Computed values

According to DFT-r2SCAN, an O atom (neighbours Ga at 1.82 Å (which has 4 O), Zn at 1.90 Å (4 O), Zn at 1.92 Å (3 O); 2.51 Å from the defect) at an O vacancy holding two H (charge +1; as two H on metals; the missing O was bonded to 3 In and 1 Zn; nearest metals Zn at 1.7 Å, In at 2.3 Å, In at 2.3 Å, In at 2.5 Å and Zn at 3.0 Å) in glassy InGaZnO$_4$ (remark: a learned potential made the glass; the structure isn't a minimum in HSE06; this form is never the stable one in HSE06) has a net s spin on the atom (in its PAW sphere) of 0.003 electrons and a net p spin on the atom (in its PAW sphere) of 0.051 electrons.